{"formula": "gaseous ScEt3", "case": "name: triethylscandium", "xc": "ωB97X-D3(BJ)", "distance from central Sc to ligand C [Å]": 2.171, "minimum C-Sc-C angle [deg]": 117, "max. bond angle C-Sc-C [deg]": 125}